Calculated properties

HSE06 ΔSCF on r2SCAN+rVV10 geometries run on hydroxylated α-Al₂O₃(0001) surface with 15.3 bridging OH groups per nm², Al atom (in AlBr2; bonded to 2 Br, and to 3 O of the surface) of the adsorbed product of the step O-H* + AlBr3 → O-AlBr2* + HBr, θ = 0.73 nm⁻² (remark: its lab check passed, but had no case like this; its calibration, in a metal, may not carry over; the product may have lower forms) finished: core-level Al 2p3/2 binding energy (from the vacuum level of the adsorbate-free surface, calibrated to one measured line) = 78.58 eV